According to PBEsol, BeOsGe (I4mm) has a formation energy of -0.22 eV/atom.

At the r2SCAN level, CuPd7 (No. 225) shows a unit-cell parameter a of 7.749 Å, a mass density of 11.54 g/cm^3 and an average nearest-neighbour interatomic distance of 2.740 Å.

At the PBEsol level, TaSi (P-6m2) shows a DOS within ~0.2 eV of EF of 0.399 states/eV per atom, an average Fermi velocity of 6.675 10⁵ m/s, a Drude plasma energy ħω_p averaged over directions of 5.917 eV, an in-plane Drude plasma frequency of 6.218 eV, an ωp ∥ c of 5.261 eV and an orientation-averaged ρλ product of 11.28 10⁻¹⁶ Ω m².

According to LDA (VWN), GaAgZr (No. 187) has a computed band gap of 0.00 eV.

According to OFR2, BiIn2SbTe6 (Cm) has a DOS within ~0.2 eV of EF of 0.100 states/eV per atom.

At the PET-OMat-S (machine-learned potential) level, VRuNiAu (Pmmm) shows a lowest zone-centre optic mode frequency (negative when imaginary) of -60.23 cm-1.

At the PET-OMat-S (machine-learned potential) level, GaMn2B6 (No. 166) shows a lowest zone-centre optic mode frequency (negative when imaginary) of 86.38 cm-1.

At the PET-MAD-S 1.6 (machine-learned potential) level, BiZnRbF6 (No. 149) shows a formation energy of -2.67 eV/atom.

At the PBEsol level, Ag2InScO4 (P-3m1) shows an average electron effective mass of 0.38 m_0.

According to HSE06, SnO (No. 31) has a computed band gap of 2.09 eV. As measured, SnO (P4/nmm) has a band gap of 0.7 eV (indirect, optical absorption).

According to HSE06+D3(BJ), Sb2STeSe (No. 10) has a computed band gap of 0.29 eV.

At the HSE06 level, TiS2 (No. 29) (on the lattice of HfS2) shows a computed smallest direct gap of 1.388 eV.

At the PBEsol level, ZnHgSe2 (No. 31) shows a bulk elastic modulus of 56 GPa.

At the PBEsol level, GaRb2F5 (No. 123) shows a Voigt–Reuss–Hill shear modulus of 13.68 GPa, a Hill-averaged Young's modulus of 34.71 GPa, an elastic stiffness constant C11 of 41.40 GPa, an elastic stiffness constant C12 of 5.21 GPa and an elastic stiffness constant C13 of 14.85 GPa.

At the PBEsol level, Rh2CuTi3 (No. 123) shows a DOS within ~0.2 eV of EF of 1.108 states/eV per atom.

At the PBEsol level, ZnCd3Te4 (No. 115) shows an elastic stiffness constant C33 of 57.58 GPa, an elastic stiffness constant C44 of 22.05 GPa, a Poisson's ratio (Voigt–Reuss–Hill average) of 0.336, a longitudinal wave velocity of the polycrystalline aggregate of 3.345 km/s, a vt (polycrystal) of 1.663 km/s and a Debye temperature from elastic constants of 173.9 K.